When ZrSeS (001) (C2/m, No. 12) is calculated with r2SCAN+rVV10 (remark: perhaps lowered by a distortion), the surface energy γ is 0.34 J m⁻².
When Ba2Cu3Si (P6/mmm, No. 191) is calculated with DFT (r2SCAN), the formation enthalpy is -0.11 eV/atom.
We ran DFT (r2SCAN) on Na3ErCl6 (P-3c1, No. 165) (remark: 4f moments left out) and found that its magnetic moment is 0.00 μB/atom.
We ran r2SCAN+rVV10 on CaSn2F6 (P3, No. 143) and found that its calculated direct gap Eg^dir is 4.78 eV.
We ran VASP (PBEsol) on a Σ5(210) Fe bicrystal with P and Y at the boundary and found that its boundary energy σGB is -0.855 J m⁻², its GB segregation energy is -1.46 eV per solute and its excess volume per GB area ΔV/A is 1.97 Å.
We ran r2SCAN+rVV10 on CuTcO4 (I-4, No. 82) and found that its density is 4.16 g/cm³, its energy above the convex hull of competing phases is 68 meV atom⁻¹ and its crystal binding energy relative to isolated atoms is 4.93 eV/atom.
When 10^18.4 cm⁻³ Al-doped 4H-SiC from growth at 1625 °C and anion share 0.9 is calculated with our DFT code (r2SCAN), the common logarithm of the number of holes per cubic centimeter is 17.75 and the supersaturation of the dopant is -1.18 eV.
When YO(NO3) (Pcca, No. 54) is calculated with r2SCAN+rVV10, the magnetic moment is 0.00 μB/atom.
We ran DFT (r2SCAN) on Y3NiPd2Tl3 (P-62m, No. 189) and found that its density is 9.88 g/cm³, its crystal binding energy relative to isolated atoms is 4.12 eV/atom and its N(EF) is 0.868 per eV per atom.
We ran DFT (r2SCAN) on Rb3Mg(PH2)2(PO4) (P-1) and found that its mean atomic volume is 20.0 Å3/atom.
When zircon-type CaCrO4 is calculated with DFT (r2SCAN), the magnetic moment is 0.00 μB/atom.
When BaHfSi3O9 (P-6c2) is calculated with DFT (r2SCAN), the magnetic moment is 0.00 μB/atom.
We ran the Bethe-Salpeter equation (on r2SCAN's bands) on Li2PbZnO4 (I-4, No. 82) (gap: HSE06) and found that its lowest singlet exciton binding energy from the Bethe–Salpeter equation is 0.244 eV, its energy offset ΔE of the lowest optically bright exciton from the lowest singlet state is 0.000 meV, its energy of the first non-dark singlet exciton relative to the lowest singlet is 0.000 meV, its first bright exciton's total oscillator strength is 0.69 per nm³, its oscillator strength f of the lowest-energy bright exciton, maximized over light polarization is 1.0 per nm³ and its energy of the lowest singlet exciton relative to the lowest triplet is 119.4 meV.
We ran PBEsol Born-Oppenheimer dynamics with relativistic knock-on kinematics on Tl knocked out of GaSb at +2.2% strain and found that its e-beam energy at the onset of atomic displacement is 376 keV.
We ran DFT (r2SCAN) on Mg5Cu3Sb5 (Imm2, No. 44) and found that its formation enthalpy is -0.33 eV/atom.
We ran hybrid DFT (HSE06) on LiSrF3 (Pm-3m) and found that its calculated VBM–CBM gap is 9.51 eV.